Simulation summary

At the DFT (PBE) level, RbAu2 (space group Fd-3m) shows a net moment of 0.00 μB per atom.
At the r2SCAN meta-GGA level, Ni5Al3 (space group R-3m) shows a net moment of 0.00 μB per atom.
At the r2SCAN meta-GGA level, YCd4O(BO3)3 (space group Cm, no. 8) shows a net moment of 0.00 μB per atom.
At the r2SCAN meta-GGA level, Co3Rh5 (space group P4/mmm) shows a net moment of 1.13 μB per atom.
At the HSE06 hybrid DFT level, NaTaB2O6 (space group P21) shows a net moment of 0.00 μB per atom.
According to r2SCAN+rVV10, LiBeP (space group P4/nmm, no. 129) has a net moment of 0.00 μB per atom.
According to r2SCAN+U, FeSbO4 (space group Cmm2, no. 35) (remark: the magnetic order is undecided) has a net moment of 0.28 μB per atom.
At the r2SCAN meta-GGA level, Eu4Sb2O (space group I4/mmm, no. 139) shows a net moment of 4.00 μB per atom.